Computed values

DFT-PBEsol gives Pb6Sn2Te3S5 (Cm) (remark: doubtful: the cell and its end members may not have kept one structure) a mixing energy relative to Pb3SnS4 and Pb3SnTe4 in the R-3m structure of 48.50 meV atom⁻¹.

DFT-r2SCAN gives Pb3SnTe3S (Cm) a mixing energy relative to Pb3SnS4 and Pb3SnTe4 in the R-3m structure of 21.59 meV atom⁻¹.